Simulation summary

Pt₃Ag [Pm3̄m], on the lattice of Pt3Zn by r2SCAN => Fermi velocity averaged over the Fermi surface 4.694 10⁵ m/s
W₃Mn₃B₄ [Amm2] by PBEsol => mean density of states in a window of roughly ±0.2 eV centred on EF 0.557 states/eV per atom, DOS spin polarization near EF 14.35 %, largest on-site spin moment 1.842 Bohr magnetons
Ru₇Rh₃ [P3m1] by PET-MAD-S 1.6 (machine-learned potential) => V/N 13.6 Å³/atom
B2NAs [Pm], +3% shear strain between [001] and [010] by r2SCAN => mean density of states in a window of roughly ±0.4 eV centred on EF 0.111 states/eV per atom, energy relative to the unstrained structure 4.383 meV/atom, shearing stress (τ) 4.600 GPa